According to SevenNet-l3i5 (machine-learned potential), orthorhombic TaSbO5 (space group Amm2, #38) (-1.6% axial strain in the [010] direction) has a strain energy per atom of 2.596 meV per atom and an applied uniaxial stress (σ > 0 for tension) of -3.648 GPa. According to PBE+D3(BJ), ScTaCl8 (space group P2) (+4.5% shear strain between [010] and [100]) has a strain energy per atom of 1.713 meV per atom and a stress in shear of 0.463 GPa. At the GFN1-xTB (tight binding) level, zinc-blende aluminum phosphide ((111)-plane biaxial strain: +2%) shows a strain energy per atom of 7.307 meV per atom and a mean in-plane stress (negative in compression) of 2.701 GPa. At the PET-OMat-S (machine-learned potential) level, a freestanding sheet of ordered PbS0.5Se0.5 (uniaxial strain of -2% in the sheet plane, transverse to the shortest primitive vector) shows a strain energy per atom of 1.331 meV per atom and a uniaxial membrane stress (negative in compression) of -0.456 N/m. According to PBE, orthorhombic SnPb3Se4 (space group Cmmm, #65) (under biaxial strain of +1.5% in the (001) plane, other dimensions fixed) has a strain energy per atom of 3.797 meV per atom and a mean in-plane stress (negative in compression) of 1.485 GPa. According to REBO (force field), a sheet of MoS2 (+1.6% biaxial strain in its plane) has a strain energy per atom of 9.005 meV per atom and an average in-plane stress σ2D (+ tensile, − compressive) of 3.021 N/m. At the MACE-MPA-0 (machine-learned potential) level, a freestanding sheet of CoSb2Te4 (+0.75% in-plane biaxial strain) shows a strain energy per atom of 0.685 meV per atom and an average in-plane stress σ2D (+ tensile, − compressive) of 0.682 N/m. According to PET-OMAD-S (machine-learned potential), monoclinic ordered Hf0.5Ti0.5Si (space group P21/m, #11) (-2.4% [100] uniaxial strain, lateral dimensions fixed) has a strain energy per atom of 9.023 meV per atom and an applied uniaxial stress (σ > 0 for tension) of -7.955 GPa. At the PBEsol level, orthorhombic Sc6GaN7 (space group Immm, #71) ((001)-plane biaxial strain: +1%) shows a strain energy per atom of 3.088 meV per atom and a mean in-plane stress (negative in compression) of 4.675 GPa. According to MACE-MPA-0 (machine-learned potential), InAlNSb (space group R3m) (-1% biaxial strain in the (0001) plane) has a strain energy per atom of 0.965 meV per atom and a mean in-plane stress (negative in compression) of -0.720 GPa. At the GFN1-xTB (tight binding) level, monoclinic AlB5N6 (space group Cm, #8) ((100)-plane biaxial strain: -3.6%) shows a strain energy per atom of 41.28 meV per atom and a mean in-plane stress (negative in compression) of -28.70 GPa. According to SevenNet-l3i5 (machine-learned potential), tetragonal Mn3IrN (space group P-4m2, #115) (-1.6% axial strain in the [100] direction) (remark: doubtful) has a strain energy per atom of 1.570 meV per atom and an applied uniaxial stress (σ > 0 for tension) of -2.164 GPa. At the PBEsol level, monoclinic Pt3Ni3GeSi5 (space group Pm, #6) (under +3.6% shear between [010] and [001]) shows a strain energy per atom of 5.362 meV per atom and a stress in shear of 3.651 GPa. At the r²SCAN level, monoclinic Nb3AsP2 (space group C2, #5) ((001)-plane biaxial strain: +0.8%) shows a strain energy per atom of 2.544 meV per atom and a mean in-plane stress (negative in compression) of 3.232 GPa. At the PBE level, A-type Y2O3 (space group P-3m1) (+3% biaxial strain in the (11-20) plane, other dimensions held) shows a strain energy per atom of 20.93 meV per atom and a mean in-plane stress (negative in compression) of 7.898 GPa. At the CHGNet 0.3.0 (machine-learned potential) level, Mn6AlGaC2 (space group Fm-3m) (+0.8% uniaxial strain along [111]) shows a strain energy per atom of 0.171 meV per atom and an applied uniaxial stress (σ > 0 for tension) of 0.572 GPa. According to LDA, rhombohedral zirconium germanate (space group R-3m, #166) (under +2.4% shear between [1-100] and [0001]) has a strain energy per atom of 0.654 meV per atom and a stress in shear of 0.343 GPa. According to PBEsol, a freestanding sheet of WSeTe (+3% in-plane biaxial strain) has a strain energy per atom of 22.50 meV per atom and an average in-plane stress σ2D (+ tensile, − compressive) of 3.475 N/m. At the revTPSS level, Cd2SSe (space group P3m1) (+1% uniaxial strain along [0001]) shows a strain energy per atom of 0.407 meV per atom and an applied uniaxial stress (σ > 0 for tension) of 0.540 GPa. At the PET-OMAD-S (machine-learned potential) level, Ga-jadeite (NaGaSi2O6) (+2.25% [100] uniaxial strain, lateral dimensions fixed) shows a strain energy per atom of 3.084 meV per atom and an applied uniaxial stress (σ > 0 for tension) of 4.035 GPa. According to MACE-MPA-0+D3(BJ) (machine-learned potential), rhombohedral zinc germanium nitride (space group R3m, #160) (-2% axial strain in the [0001] direction) has a strain energy per atom of 4.120 meV per atom and an applied uniaxial stress (σ > 0 for tension) of -5.637 GPa. According to LDA, rhombohedral In4TeSeS2 (space group R3m, #160) (under +3.38% shear between [1-100] and [0001]) has a strain energy per atom of 1.054 meV per atom and a stress in shear of 0.332 GPa. According to PET-OMAD-S (machine-learned potential), Ta3AlC2 MAX phase ((0001)-plane biaxial strain: -0.75%) has a strain energy per atom of 1.672 meV per atom and a mean in-plane stress (negative in compression) of -2.773 GPa. At the PET-MAD-S 1.6 (machine-learned potential) level, rhombohedral Sn3Si4Ge7 (space group R3m, #160) ((0001)-plane biaxial strain: +1.6%) shows a strain energy per atom of 5.187 meV per atom and a mean in-plane stress (negative in compression) of 2.094 GPa. According to PBEsol, trigonal ordered In0.5Al0.5N (space group P3m1, #156) (under biaxial strain of +1.6% in the (0001) plane, other dimensions fixed) has a strain energy per atom of 7.277 meV per atom and a mean in-plane stress (negative in compression) of 5.585 GPa. At the PET-MAD-S 1.6 (machine-learned potential) level, BaSrNiAsO6 (space group F-43m) (+3% uniaxial strain along [001]) shows a strain energy per atom of 1.358 meV per atom and an applied uniaxial stress (σ > 0 for tension) of 0.792 GPa. At the vdW-DF level, trigonal ordered In0.5Ga0.5P (space group P3m1, #156) ((0001)-plane biaxial strain: +3%) shows a strain energy per atom of 17.20 meV per atom and a mean in-plane stress (negative in compression) of 3.423 GPa. According to MACE-MPA-0 (machine-learned potential), monoclinic WCrB8 (space group C2/m, #12) ((001)-plane biaxial strain: +1.2%) has a strain energy per atom of 4.388 meV per atom and a mean in-plane stress (negative in compression) of 7.125 GPa. According to GFN1-xTB (tight binding), hexagonal ordered Si0.5Ge0.5 (space group P63mc, #186) (under +4.5% shear between [11-20] and [1-100]) has a strain energy per atom of 5.641 meV per atom and a stress in shear of 1.776 GPa. At the PBE level, rutile titanium dioxide ((100)-plane biaxial strain: +0.75%) shows a strain energy per atom of 1.209 meV per atom and a mean in-plane stress (negative in compression) of 2.401 GPa. At the PET-MAD-S 1.6 (machine-learned potential) level, rhombohedral InGaO3 (space group R-3, #148) (under biaxial strain of +2.4% in the (0001) plane, other dimensions fixed) shows a strain energy per atom of 18.76 meV per atom and a mean in-plane stress (negative in compression) of 10.66 GPa. According to PBEsol, a freestanding sheet of hafnium trisulfide (+1.6% in-plane biaxial strain) has a strain energy per atom of 4.457 meV per atom and an average in-plane stress σ2D (+ tensile, − compressive) of 2.051 N/m.